First-principles data

Task: estimate the LDA (VWN) result for monoclinic AuCuPd₃(001) surface [C2/c, #15] (8.9 Å slab) (remark: doubtful: it includes the strain energy of another functional's geometry).
Answer: surface energy σ 1.7 J m-2

Task: estimate the HSEsol result for monoclinic Ni₃Se₄Te₂(110) surface [C2/m, #12] (10.8 Å slab) (remark: doubtful: it includes the strain energy of another functional's geometry).
Answer: surface energy σ 0.8 J m-2